- tetragonal tungsten digermanide (WGe2) [I4/mmm], (110) surface plane, 4.7 Å film: RPBE density of electronic states g(E) within roughly 0.2 eV on either side of the Fermi level 0.905 states/eV per atom
- B2 NiAl [Pm-3m], (110) surface, 10.0 Å film: GGA-PBE (remark: doubtful: the k-mesh, or the interpolation on it, may be too coarse) density of electronic states g(E) within roughly 0.2 eV on either side of the Fermi level 0.488 states/eV per atom
- tetragonal AlCu [P4/mmm], (110) surface plane, 11.8 Å film: GGA-PBE density of electronic states g(E) within roughly 0.2 eV on either side of the Fermi level 0.343 states/eV per atom
- orthorhombic PtPdSi2 [Pmn21]: r²SCAN density of electronic states g(E) within roughly 0.2 eV on either side of the Fermi level 0.215 states/eV per atom